First-principles data

Compound, Symmetry, Case, Functional, Result, experimental value
hexagonal yttrium sesquioxide, "P-3m1, #164", -1.2% [1-100] uniaxial strain, AM05, calculated minimum direct band gap 4.504 eV, unstrained Y2O3 (Ia-3): band gap = 5.6 eV (approximate)
Te2BiAsCl2, "Cm, #8", -, r2SCAN+D3(BJ), calculated minimum direct band gap 1.091 eV, -
downeyite (selenious anhydride), -, -, GAM, calculated minimum direct band gap 3.935 eV, -
C2N2Se, "Pbca, #61", -, HSE06+D3(BJ), calculated minimum direct band gap 4.665 eV; directionally averaged hole effective mass (harmonic mean) 1.865 m0, -